Computed values

[ωB97X-D3(BJ)] gaseous c-C5HF7, name: 1,3,3,4,4,5,5-heptafluorocyclopentene: Hirshfeld charge of the CH group = 0.03 e, lowest Hirshfeld charge q(C) among C atoms with no bonded H neighbors = 0.08 e, Hirshfeld charge of the most positive C site with no H attached = 0.15 e, minimum Hirshfeld charge on a single F atom = -0.08 e, highest q_Hirshfeld among the F atoms = -0.04 e